DFT results

Ag2CuInS4 (Ama2, No. 40) | HSE06 hybrid DFT (remark: doubtful: it includes the strain energy of another functional's geometry) | formation energy per atom -0.18 eV atom⁻¹
Nb2MnAu9 (P4/mmm) | optPBE-vdW (remark: doubtful) | formation energy per atom 0.13 eV atom⁻¹
BaB2GeO6 (R-3, No. 148) | RPA@r2SCAN | formation energy per atom -2.61 eV atom⁻¹
BaAl4O7 (C2/c, No. 15) | r2SCAN-L (remark: doubtful: it includes the strain energy of another functional's geometry) | formation energy per atom -3.23 eV atom⁻¹
Au6Ag5 (Immm, No. 71) | MACE-MPA-0 (machine-learned potential) | formation energy per atom -0.01 eV atom⁻¹
Cd2HgSSe2 (P-3m1, No. 164) | DFT (PBEsol) | formation energy per atom -0.34 eV atom⁻¹
Fe2PtNiSi4 (Amm2, No. 38) | DFT (PBEsol) | formation energy per atom -0.49 eV atom⁻¹
NaYbO2 (R-3m, No. 166) | MACE-MPA-0 (machine-learned potential) | formation energy per atom -2.16 eV atom⁻¹
LiCrSe2 (P-3m1, No. 164) | PET-OMat-S (machine-learned potential) | formation energy per atom -0.85 eV atom⁻¹
Zn3Mn3Se2Te4 (P3m1, No. 156) | r2SCAN meta-GGA (remark: doubtful: it includes the strain energy of another functional's geometry) | formation energy per atom -0.60 eV atom⁻¹
PbInN (P4/nmm, No. 129) | r2SCAN+rVV10 | formation energy per atom 0.39 eV atom⁻¹
Pd2GeS6 (C2/m) | MS-PBEl (remark: doubtful: it includes the strain energy of another functional's geometry) | formation energy per atom -0.18 eV atom⁻¹
ScAlO3 (scandium aluminate) (P21/m, No. 11) | HSE06 hybrid DFT | formation energy per atom -3.44 eV atom⁻¹
SrMnInP (P4/nmm, No. 129) | HSE06 hybrid DFT | formation energy per atom -0.62 eV atom⁻¹
ZrSn2PtSe8 (P2/m, No. 10) | r2SCAN+D3(BJ) | formation energy per atom -0.67 eV atom⁻¹
Hf5MnCo4 (P4/mmm, No. 123) | HSE06 hybrid DFT | formation energy per atom -0.34 eV atom⁻¹
B4NP2As (Pmm2, No. 25) | SevenNet-l3i5 (machine-learned potential) (remark: doubtful: it relaxed to a cell whose proportions differ from the given one's by over 8%) | formation energy per atom -0.08 eV atom⁻¹
InMnGaCl6 (P312, No. 149) | MS2 | formation energy per atom -1.12 eV atom⁻¹
WMoSe3Te (P-3m1, No. 164) | r2SCAN+rVV10 | formation energy per atom -0.52 eV atom⁻¹
Pb3Hg2S2Te3 (Cm) | DFT (PBEsol) | formation energy per atom -0.25 eV atom⁻¹
NiPd3InSn (P3m1, No. 156) | DFT (PBEsol) | formation energy per atom -0.39 eV atom⁻¹
HfPo (P63/mmc, No. 194) | r2SCAN+rVV10 (remark: doubtful: it includes the strain energy of another functional's geometry) | formation energy per atom -0.05 eV atom⁻¹
MgNb2B6 (P6/mmm) | vdW-DF-cx (remark: doubtful: it includes the strain energy of another functional's geometry) | formation energy per atom -0.65 eV atom⁻¹
Ag4InSnSb2 (P-4m2) | DFT (PBEsol) | formation energy per atom 0.09 eV atom⁻¹
TaPdHg2 (P4/mmm, No. 123) | RPA@r2SCAN | formation energy per atom 0.27 eV atom⁻¹
LiRu3C (Pm-3m, No. 221) | DFT (PBEsol) | formation energy per atom 0.31 eV atom⁻¹
Sc2SeO5 (Aem2, No. 39) | HSE06+D3(BJ) | formation energy per atom -2.65 eV atom⁻¹
LiYNiSn (F-43m, No. 216) | MS0 | formation energy per atom -0.64 eV atom⁻¹
TiGe (P213, No. 198) | rev-vdW-DF2 (remark: doubtful: it includes the strain energy of another functional's geometry) | formation energy per atom -0.49 eV atom⁻¹
PbPdSe2O6 (C2/c, No. 15) | r2SCAN meta-GGA | formation energy per atom -0.94 eV atom⁻¹
Cd3Hg2STe4 (R3m) | vdW-DF3-opt2 | formation energy per atom -0.27 eV atom⁻¹
AgAuSn (F-43m) | DFT (PBEsol) | formation energy per atom -0.08 eV atom⁻¹